Computed values

[r2SCAN] hexagonal TiCuAl (space group P-62m, #189): colour parameter L* = 79, a* (CIELAB colour) = 0.00, CIELAB b* = 4, metric chroma C*ab = 4
[r2SCAN] orthorhombic LaMg4Ni (space group Pmma, #51): ρ × λ (worst axis) = 25.4 ×10⁻¹⁶ Ω m²
[r2SCAN] cubic perovskite CsHgF3 (space group Pm-3m): band-gap shift per unit pressure = -0.2 meV/GPa, theoretical band-gap deformation potential dE_g/d ln V = 0.01 eV, theoretical aV (lowest direct gap) = -6.34 eV, bulk modulus of elasticity = 60.3 GPa
[r2SCAN] orthorhombic Hf3Cu4Si4 (space group Immm, #71): atomic volume = 15 Å³ per atom